Simulation summary

*BBB → *B2 + *B on Al₃Ta(110) (Al-terminated) / harmonic transition-state theory on r2SCAN+rVV10//rev-vdW-DF2 (remark: the same calculation in rev-vdW-DF2 missed its lab check on barriers) / log₁₀ of the forward rate constant kf (s⁻¹) at 200 °C: -5.7 / log₁₀ of the forward rate constant kf (s⁻¹) at 300 °C: -2.4 / log₁₀ of the forward rate constant kf (s⁻¹) at 400 °C: -0.1 / base-10 logarithm of the per-site reverse rate constant in s⁻¹ at 300 °C and unit coverages: 6.0
SiH₃SiH₂SiH₂ dissociation into SiH₂SiH₂ and SiH₃ on the Ni-terminated (100) surface of δ-Ni₂Si (lattice axes b < a < c) / RPBE//rev-vdW-DF2 (remark: not checked against measurements; an adsorbate has partly split) / reaction energy with each species adsorbed separately: -0.49 eV
BHF(a) → BF(a) + H(a) on the Rh(211) facet / RPBE//rev-vdW-DF2 (remark: the saddle is mainly another motion than the bond's breaking) / forward activation barrier from the adsorbed reactant: 0.00 eV
(2×1)-reconstructed Si(100) surface with each dimer atom capped by one Cl, O atom (bonded to Ru, and to Si of the surface; one of 2 alike) of intact adsorbed RuO4, surface concentration Γ = 0.85 nm⁻² / HSE06 ΔSCF on r2SCAN+rVV10 geometries (remark: not checked against measurements; at best metastable, as a reacted form is lower; a bond of the surface opens; less sure, as electrons probably drifted into a level that the hole pulls down) / O 1s XPS chemical shift referenced to the O atom bonded to Ru in the free RuO₄ molecule: -2.96 eV